Rb2ZrCl6 (rubidium hexachlorozirconate) (No. 148), +3.6% equibiaxial strain in (11-20); HSEsol (remark: doubtful: the cells may differ in a second way, such as a distortion that only some of them made, so their differences needn't come from the stated change); theoretical min. direct gap 4.856 eV
NaCdIrH6 (F-43m); SCAN; theoretical min. direct gap 4.429 eV